Calculated properties

Within transition-state theory on RPBE with r2SCAN+rVV10's prefactor, one Mo adatom on surface-alloyed Ta(110) (top-layer atomic ratio Mo:Ta = 1:3) (remark: not checked against measurements; the added element's arrangement is assumed) is found to have a per-path rate constant for hopping in the lowest-barrier direction at 25 °C of 2.6e-06 s⁻¹, a per-path rate constant for hopping in the lowest-barrier direction at 100 °C of 0.011 s⁻¹, a per-path rate constant for hopping in the lowest-barrier direction at 250 °C of 150 s⁻¹ and a per-path rate constant for hopping in the lowest-barrier direction at 400 °C of 30000 s⁻¹.